According to hybrid DFT (HSE06), Cs2LaPrSe4 (No. 10) (remark: 4f levels left out) has a calculated bandgap energy of 2.73 eV. According to hybrid DFT (HSE06), K3Sc3ZrSe8 (No. 166) has a calculated bandgap energy of 1.86 eV.